Computed values

| formula | space group | theory | remark | net magnetization [Bohr magnetons per atom] |
|---|---|---|---|---|
| KV<sub>3</sub>O<sub>6</sub> (potassium vanadium oxide) | P-1, No. 2 | r2SCAN+U | the magnetic order is undecided | 0.4 |
| Sr<sub>3</sub>Os<sub>2</sub>Tc<sub>2</sub>O<sub>12</sub> (strontium osmium technetium oxide) | Pm, No. 6 | r2SCAN | - | 0.0 |
| NiMnTe (nickel manganese telluride) | P4/nmm, No. 129 | r2SCAN | - | 0.0 |
| Li3Fe5S8 | Pm | r2SCAN | the magnetic order is undecided | 0.0 |
| GdYSc<sub>4</sub>Al<sub>4</sub> intermetallic | P-42<sub>1</sub>m, No. 113 | r2SCAN | - | 0.0 |
| LiRuWO<sub>6</sub> (lithium ruthenium tungsten oxide) | Pbcn, No. 60 | r2SCAN+rVV10 | - | 0.0 |
| SrBC2Cl | Ama2 | r2SCAN | - | 0.0 |
| Au<sub>2</sub>Br<sub>2</sub>F<sub>4</sub>Sn | Fmmm, No. 69 | r2SCAN+rVV10 | - | 0.0 |
| Ni<sub>8</sub>Zn<sub>2</sub>Al<sub>3</sub>Si<sub>3</sub> (nickel zinc aluminum silicide) | R3, No. 146 | PBE | - | 0.0 |
| ReGaGe | I4mm | r2SCAN | - | 0.0 |
| elpasolite-type F<sub>6</sub>GaK<sub>2</sub>Na | - | HSE06 | - | 0.0 |
| Cs<sub>3</sub>PdIn<sub>2</sub>As<sub>3</sub> (cesium palladium indium arsenide) | P-62m, No. 189 | r2SCAN+rVV10 | - | 0.0 |
| BBaBiS<sub>4</sub> | C2/m, No. 12 | PBE | - | 0.0 |
| CsCdSb | P63/mmc | r2SCAN | - | 0.0 |
| N<sub>2</sub>Sr<sub>3</sub>Te | Pnma, No. 62 | r2SCAN | - | 0.0 |
| Sr<sub>3</sub>In<sub>11</sub> intermetallic | Immm, No. 71 | r2SCAN | - | 0.0 |
| Co<sub>2</sub>SSe<sub>3</sub> | R-3, No. 148 | r2SCAN | - | 0.3 |
| rhombohedral lanthanum manganite | - | r2SCAN+U | - | 0.8 |
| K<sub>3</sub>LiS<sub>2</sub> (potassium lithium sulfide) | R32, No. 155 | r2SCAN+rVV10 | - | 0.0 |
| LiOH·H<sub>2</sub>O | C2/m, No. 12 | r2SCAN+D4 | - | 0.0 |
| barium magnesium fluoride | Cmc2<sub>1</sub>, No. 36 | r2SCAN | - | 0.0 |
| SiTa<sub>2</sub>Te<sub>4</sub> | P2<sub>1</sub>/c, No. 14 | r2SCAN | - | 0.0 |
| scandium(III) selenide | C2/m, No. 12 | r2SCAN+rVV10 | - | 0.0 |
| RbMgVCl6 | P312 | r2SCAN+U | - | 0.2 |